compound; method; remark; segregation energy from its most stable site in bulk Ru (negative if bound) [eV]
Ni migration along the hcp Ru (10-12)[1-210] symmetric tilt GB; DFT-r2SCAN; this method missed its lab check; -0.56